Calculated properties

monoclinic HgIn4Te3 (space group P2/c, monoclinic), (10-1) facet by r2SCAN+rVV10 => vacuum work function 4.3 eV
wurtz-stannite Cu2MgSiS4 by an optimally tuned hybrid with spin-orbit coupling => theoretical bandgap energy 3.5 eV; vs measured: band gap = 3.2 eV (orthorhombic)
tetragonal spinel copper chromite by Boltzmann equation in r2SCAN+U (remark: without scattering by spins) => average lattice thermal conductivity at 300 K for a grain size of 50 nm (r2SCAN+U) 4.0 W m-1 K-1
cubic CaNd6Se8 (space group Fm-3m, cubic) by r2SCAN => average volume per atom 28 A^3/atom
MgGa2GeN4 (space group I-42m) by r2SCAN+rVV10 => shear modulus of elasticity 100 GPa, Young's modulus E 254 GPa
monoclinic Y2Fe2Si2C (space group C2/m, monoclinic) by PBEsol => net magnetization 0.0 μB/atom
Hf5Te4 (space group I4/m) by r2SCAN => mass density 10.69 g/cc, formation energy ΔE_cp relative to the most competing phases 27 meV per atom, atomisation energy per atom 5.26 eV per atom, DOS at E_F 0.58 per eV per atom
orthorhombic Ba2Ag3Hg2 (space group Cmcm, orthorhombic) by r2SCAN => net magnetization 0.0 μB/atom